First-principles data

DFT-PBE run on LaScO3 (I4/mcm) finished: m_e* = 0.90 m_e
GLLB-SC run on vacancy-ordered double perovskite K2SnBr6 (Fm-3m) finished: m_e* = 0.38 m_e
DFT-PBEsol run on Tl3I2Br (P-6m2) (remark: doubtful) finished: m_e* = 0.22 m_e
SCAN run on HfZr2GeO8 (Amm2) finished: m_e* = 0.61 m_e
DFT-PBEsol run on Y2ScAlO6 (P-6m2) finished: m_e* = 0.88 m_e
rSCAN run on In2GaYN4 (Pm) finished: m_e* = 0.14 m_e
AM05 run on SnSi2O6 (C2) finished: m_e* = 0.71 m_e
PBE+D3(BJ) run on ZnGeO3 (C2/c), uniaxial strain ε = +3.6% along [001] finished: m_e* = 0.30 m_e
DFT-r2SCAN run on low clinoenstatite MgSiO3 finished: m_e* = 0.44 m_e
DFT-PBEsol run on ScNiP (F-43m) finished: m_e* = 1.10 m_e
LDA (VWN) run on baddeleyite-type HfO2, (100) plane strained biaxially by -1.5% finished: m_e* = 1.51 m_e
r2SCAN+rVV10 run on VFeP2S6 (C2) (remark: doubtful) finished: m_e* = 4.24 m_e
DFT-PBEsol run on Pb8S3Se5 (Pm), (001) plane strained biaxially by +0.8% (remark: doubtful) finished: m_e* = 0.12 m_e
DFT-PBEsol run on Mg2CdZn2O5 (R3m), uniaxial strain ε = +3% along [0001] finished: m_e* = 0.19 m_e
GLLB-SC run on Zn4S3Te (Cm) finished: m_e* = 0.18 m_e
r2SCAN+D3(BJ) run on SiS2-type BeCl2 finished: m_e* = 0.62 m_e